DFT results

NiSi₂ (space group Fm-3m, no. 225), Si on the Ni site by PBEsol + dilute-defect thermodynamics (remark: not checked against measurements; which defect holds an off-stoichiometry is unsure) -> E_f^eff (300 °C, stoichiometric) 1.12 eV, Arrhenius formation energy at 300 °C in Ni-rich material (0.2 at.% excess Ni) 2.01 eV, Arrhenius formation energy at 300 °C in Si-rich material (0.2 at.% excess Si) -0.14 eV
Ru(0001) surface with a 1/4 ML p(2×2) oxygen adlayer in hcp hollow sites, C atom (bonded to 3 H, and to 3 Ru of the surface) of intact adsorbed CH3, adsorbate coverage of 0.99 per nm² by RPBE ΔSCF on r2SCAN+rVV10 geometries -> binding energy Eb of the carbon 1s level with respect to the Fermi energy after calibration to one experimental line 283.95 eV
rutile SnO2 (space group P42/mnm), Zr on Sn's site, neutral, averaged over directions by PBEsol (partly with r2SCAN force constants) + T-matrix and Boltzmann transport (remark: the same calculation in r2SCAN missed its lab check) -> defect density required to reduce the lattice thermal conductivity by 10% at 300 K 1.5e+20 cm^-3
gas-phase OH⁺ formation via e⁻ + MnO(OH) → MnO + OH⁺ + 2e⁻ by PBE0-D3(BJ)//ωB97X-D3(BJ) (remark: not checked against measurements) -> reaction threshold energy from thermochemistry at 0 K 16.51 eV